[r2SCAN+rVV10 with HSE06 band edges] tetragonal HfO2 (101) on top of HgCdTe2 (100) [zincblende (110)]: E_v(HfO2) - E_v(HgCdTe2) = -3.68 eV, E_c(HfO2) - E_c(HgCdTe2) = 2.19 eV